Computed values

| Formula | Case | Method | Remark | Percentage contribution of manganese to the conduction band minimum (CBM) [%] | Conduction-band-edge spin splitting ΔE$_c$ (minority − majority) [eV] |
|---|---|---|---|---|---|
| SnO$_2$ (P42/mnm) doped on the Sn site at an atomic ratio Mn/(Mn+Sn) of 4.17% (1.1×10²¹ cm⁻³) | periodic array of neutral dopants, at the undoped r2SCAN lattice, no spin-orbit coupling | TASK on r2SCAN geometries | not checked against measurements | 1.0 | -0.001 |